r2SCAN+rVV10 gives B2 Ge1 O6 Sr1 (R3̄) an atomic volume of 10.7 Å3/atom.
r²SCAN predicts that W3Tc (Cmmm) has a formation energy of 0.06 eV per atom.